DFT results

Zn on a lattice site in diamond (C) (chemical potentials referenced to the elemental phases) was studied in HSE (remark: not checked against measurements), where its formation energy with Fermi level in mid gap equals 9.70 eV, its most stable charge with Fermi level in mid gap equals -1 e, its formation energy with Fermi level at valence band top (charge +1) equals 9.41 eV, its formation energy with Fermi level at valence band top (charge 0) equals 10.42 eV, its formation energy with Fermi level at valence band top (charge -1) equals 12.35 eV and its formation energy with Fermi level at valence band top (charge -2) equals 15.37 eV. aqueous [GaCl2(H2O)4]⁺ (octahedral, singlet) was studied in ωB97M-V/SMD//B3LYP-D4 with no outer waters, where its HOMO energy equals -11.003 eV, its LUMO energy (may be a diffuse state) equals 0.222 eV, its continuum solvation energy equals -319.5 kJ/mol and its dipole moment (about the center of mass) equals 0.07 D. Within transition-state theory on r²SCAN+rVV10, one Kr atom in threefold-coordinated (sp²) amorphous BN (at the bottleneck found in one amorphous cell, encircled by 7 B and 7 N atoms, centered 0.92 Å from the closest unperturbed network atom, Kr and B making the closest contact at 1.93 Å) (remark: not checked against measurements; the glass is a bond-switching model; bonds of the glass change; uncertain by an order of magnitude or more; a real film may be far more permeable) is found to have a log10 of the permeability in mol/(m s Pa) (that cell's, dilute gas, 25 °C) of -124.1, a log10 of the permeability in mol/(m s Pa) (that cell's, dilute gas, 200 °C) of -83.7 and a log10 of the permeability in mol/(m s Pa) (that cell's, dilute gas, 400 °C) of -63.2. Within RPBE//r²SCAN+rVV10, the etch step (*O)2ZrF2 + HCl(g) → (*O)ZrClF2···*OH (HCl adding across the Zr-O back bond; once the site has reacted with 1 HF; Zr in place of the reacting Si atom; the site also has a dative bond to *OH) on α-cristobalite SiO2(101) with 4.9 single silanols per nm² (1.63 nm² cell) (remark: not checked against measurements) is found to have an adsorption energy before reaction (negative if bound) of 0.05 eV, a reaction energy (from the separated reactants to the product) of -0.02 eV and a reaction energy (from the separated reactants to the product, at the best site found) of -0.16 eV. N substitutional at the Te site of freestanding single-layer GaTe was studied in r²SCAN+rVV10 (remark: such values missed their lab check), where its transition level above valence band (+1/0) equals -0.17 eV, its transition level below conduction band (+1/0) equals 2.02 eV, its transition level relative to the vacuum level (+1/0) equals -5.71 eV, its transition level above valence band (0/-1) equals 0.74 eV, its transition level below conduction band (0/-1) equals 1.11 eV and its transition level relative to the vacuum level (0/-1) equals -4.80 eV. the gas-phase dissociative electron attachment e⁻ + PhCF3 → C7H5F2⁻ (SMILES F[C](F)c1ccccc1) + F (parent molecule: trifluoromethylbenzene) was studied in ωB97M-V//ωB97X-D3(BJ) (remark: not checked against measurements), where its thermochemical threshold energy at 0 K equals 4.08 eV. an isolated pair of neutral Mn and Bi atoms (lowest electronic state found, classical scattering by the repulsive part of the potential, by centre-of-mass energy) was studied in scalar-relativistic MP2 (remark: not checked against measurements; less sure, as one determinant describes the pair poorly), where its momentum-transfer cross section (at 100 eV) equals 4.94 Å², its momentum-transfer cross section (at 300 eV) equals 3.07 Å², its momentum-transfer cross section (at 1000 eV) equals 1.68 Å² and its momentum-transfer cross section (at 3000 eV) equals 0.915 Å². C trapped at a vacancy of Co in cubic CoSi (P2_13, no. 198) (C coordinated by 2 Co and 4 Si, vacancy formation energy included, C from CH4 releasing H2, removed Co referenced to elemental Co) was studied in RPBE on rescaled r²SCAN geometries (remark: not checked against measurements), where its solution energy (without zero-point energy) equals 6.22 eV and its solution energy (with zero-point energy from r2SCAN) equals 5.67 eV. Within LAK on r²SCAN geometries, an O atom (bonded to 1 In, 1 Ga and 2 Zn; to 1 In, 1 Ga and 1 Zn without the defect; 2.59 Å from the defect) at an O vacancy holding one H (charge -1; as H on metal; the missing O was bonded to 2 Ga and 2 Zn; nearest metals Ga at 1.3 Å, Zn at 1.8 Å, Zn at 2.0 Å, Zn at 3.1 Å and Ga at 3.6 Å) in amorphous In-Ga-Zn-O (In:Ga:Zn = 1:3:6) (remark: such values missed their lab check; a learned potential made the glass; metals trap two of the electrons, and in HSE06 such forms are almost never as stable as charge +1; includes a lasting rearrangement of the glass) is found to have a quadrupole coupling C_Q of ¹⁷O of -2.45 MHz. A H interstitial in monoclinic HfO2 (P2_1/c, no. 14) was studied in DD-RSH-CAM, where its distance from the H atom to its nearest neighbour, O (charge +1) equals 0.97 Å and its distance from the H atom to its nearest neighbour, Hf (charge -1) equals 2.00 Å. RhAs (Pnma) (r2SCAN structure, axes b < a < c) was studied in HSE, where its product ρλ of resistivity and mean free path (constant mean free path, along a) equals 31.4 ×10⁻¹⁶ Ω m², its product ρλ of resistivity and mean free path (constant mean free path, along b) equals 19.7 ×10⁻¹⁶ Ω m², its product ρλ of resistivity and mean free path (constant mean free path, along c) equals 17.2 ×10⁻¹⁶ Ω m² and its product ρλ of resistivity and mean free path (constant mean free path, from the conductivity's mean over directions) equals 21.3 ×10⁻¹⁶ Ω m². Within ωB97M-V//ωB97X-D3(BJ), the gas-phase dissociation SiH2(AsH3) → SiH(AsH3) + H (remark: not checked against measurements) is found to have a bond dissociation energy at 0 K of 3.26 eV.